Computed values

r2SCAN+rVV10//rev-vdW-DF2 predicts that the reaction Mo(CH2CHCHCH2)3* → Mo(CH2CHCHCH2)2(CH2CHCCH2)* + H* on Mo(110) precovered with 1.7 CH2CHCHCH2 per nm² (1.75 nm² cell) (remark: the same calculation in rev-vdW-DF2 missed its lab check on clean surfaces' barriers) has an activation energy from the adsorbed reactant of 0.72 eV.
r2SCAN+rVV10//rev-vdW-DF2 gives the reaction Rh(acac)(cod)* → Rh(cyclo[CH2CH2CHCHCH2CHCHCH])(acac)* + H* on Rh(211) precovered with 11.2 B per nm² (1.78 nm² cell, acac: acetylacetonate, cod: 1,5-cyclooctadiene) (remark: the same calculation in rev-vdW-DF2 missed its lab check on clean surfaces' barriers; the surface itself rearranges; the barrier may be far too high, as the path may not begin at the reactant's lowest pose; the slab's lower magnetic state isn't used) an activation energy from the adsorbed reactant of 0.90 eV.